Computed values

beta-Si3N4 [No. 176], Zn incorporated on the Si sublattice, charge -1, spin 1/2, about Cs symmetry, nucleus: Si with 4 N at 1.73 to 1.74 Å, 3.34 Å from the atom with the most spin, mean of 2 alike
functional: r²SCAN on HSE06 geometries
net spin on the atom (in its Voronoi cell): 0.000 electrons

monoclinic HfO2 [P21/c], F on O's site next to F on O's site, charge -1, spin 1/2, on the O site with 3 Hf at a mean 2.08 Å and the O site with 3 Hf at a mean 2.08 Å, about C1 symmetry, nucleus: Hf with 5 O at 2.05 to 2.60 Å and 1 F at 2.23 Å, with the most spin
functional: DD-PBE0 on HSE06 geometries
net spin on the atom (in its Voronoi cell): 0.340 electrons

rutile (TiO2), Cu incorporated on the Ti sublattice, charge +2, spin 5/2, about C1 symmetry, nucleus: O with 3 Ti at 1.91 to 2.03 Å, 3.51 Å from the atom with the most spin, mean of 2 alike
functional: r²SCAN on HSE06 geometries
remark: a lower, rearranged state exists
net spin on the atom (in its Voronoi cell): 0.042 electrons

sinoite (Si2N2O), Zn incorporated on the Si sublattice, charge 0, spin 1, about C1 symmetry, nucleus: Si with 1 O at 1.62 Å and 3 N at 1.71 to 1.74 Å, 1.74 Å from the atom with the most spin, mean of 2 alike
functional: HSE06
net spin on the atom (in its Voronoi cell): 0.001 electrons
net s spin on the atom (in its PAW sphere): -0.003 electrons
net p spin on the atom (in its PAW sphere): -0.007 electrons
net d spin on the atom (in its PAW sphere): 0.004 electrons

4H-SiC, pair made of B incorporated on the C sublattice and B incorporated on the C sublattice, 4H polytype, charge -1, spin 1/2, on the quasi-cubic site of C and the quasi-cubic site of C, about Cs symmetry, nucleus: Si with 3 C at 1.89 to 1.90 Å and 1 B at 1.92 Å, 1.92 Å from the atom with the most spin, mean of 2 alike
functional: DD-PBE0 on HSE06 geometries
net spin on the atom (in its Voronoi cell): 0.003 electrons

diamond cubic Si [Fd-3m], Cu on Si's site, charge -2, spin 1/2, about Cs symmetry, nucleus: Si with 4 Si at 2.36 to 2.37 Å, 5.72 Å from the atom with the most spin, mean of 2 alike
functional: PBEsol on HSE06 geometries
net spin on the atom (in its Voronoi cell): 0.036 electrons

cassiterite (SnO2), O interstitial, charge +1, spin 1/2, about C1 symmetry, nucleus: Sn with 7 O at 1.94 to 2.34 Å, 2.28 Å from the atom with the most spin
functional: PBEsol on HSE06 geometries
net spin on the atom (in its Voronoi cell): -0.002 electrons

cubic Y2O3 [Ia-3], interstitial O, charge +1, spin 1/2, about C1 symmetry, nucleus: Y with 6 O at 2.16 to 2.32 Å, 2.29 Å from the atom with the most spin
functional: DD-PBE0 on HSE06 geometries
net spin on the atom (in its Voronoi cell): -0.005 electrons